Computed values

cobalt disilicide (No. 225), magnesium diffusing by the vacancy mechanism, Si-site substitutional–vacancy pair, vacancy also on the Si site
functional: PBEsol on r²SCAN geometries
remark: not checked against measurements; an upper bound; activation energies built on it missed their lab check
migration barrier (in all three dimensions): 1.93 eV
top of the highest hop in which the guest moves (above the lowest guest-vacancy pair): 0.61 eV

copper, Bᵢ migration, path: the lowest for long-range travel
functional: RPBE
migration barrier: 0.88 eV

Al1 N1 Ti2 (No. 194), ruthenium diffusing by the vacancy mechanism, Al-site substitutional–vacancy pair, vacancy also on the Al site
functional: RPBE on r²SCAN geometries
remark: not checked against measurements; activation energies built on it missed their lab check
migration barrier (within the (001) plane): 0.78 eV
top of the highest hop in which the guest moves (above the lowest guest-vacancy pair): 0.74 eV

Al1 N2 Ti1 (No. 141), copper diffusing by the vacancy mechanism, atomically ordered alloy, impurity substituting for nitrogen and paired with a vacant nitrogen site
functional: PBEsol on r²SCAN geometries
remark: not checked against measurements; activation energies built on it missed their lab check
migration barrier (in all three dimensions): 3.33 eV
top of the highest hop in which the guest moves (above the lowest guest-vacancy pair): 1.54 eV

CuAl2 (I4/mcm), Mn migration by the vacancy mechanism, on Al's site, paired with a vacancy of Al
functional: PBEsol on r²SCAN geometries
remark: not checked against measurements; an upper bound; activation energies built on it missed their lab check
migration barrier (within the (110) plane): 0.82 eV
upper bound on the migration barrier (in all three dimensions): 1.53 eV
top of the highest hop in which the guest moves (above the lowest guest-vacancy pair): 0.82 eV

titanium mononitride, Oᵢ migration, path: the lowest for long-range travel
functional: r²SCAN
remark: not checked against measurements
migration barrier: 1.30 eV
migration volume (positive if pressure raises the barrier): 0.8 Å³
slope of the migration barrier with tensile biaxial strain in the (001) plane: -22 meV/%
slope of the migration barrier with tensile strain under uniaxial stress along [100]: -9 meV/%

Al2 Ti1 (No. 65), Ti_Al-V_Al pair, axes labelled so that a is shorter than b
functional: RPBE
remark: the same calculation in r2SCAN missed its lab check on diffusion in compounds; uses lower magnetic states in which it wasn't relaxed
migration barrier (along c): 1.29 eV
activation energy of diffusion, formation plus migration (along c, stoichiometric crystal at 300 °C): 3.79 eV

V_Rh at the fcc Rh(110) surface, without surface reconstruction
functional: RPBE
remark: the same calculation in r2SCAN missed its lab check on pure metals' adatoms
migration barrier (along [-110]): 1.09 eV
activation energy of diffusion, formation plus migration (along [-110]): 1.55 eV
migration barrier (across [-110]): 1.40 eV
activation energy of diffusion, formation plus migration (across [-110]): 1.86 eV